{"compound": "CoAg", "space_group": "P3m1", "system": "spins ferromagnetic", "method": "rSCAN", "magnetic moment [μB/atom]": 0.92}
{"compound": "Rb2Na4Ni2O5", "space_group": "P42/mnm", "method": "PBE+U", "magnetic moment [μB/atom]": 0.00}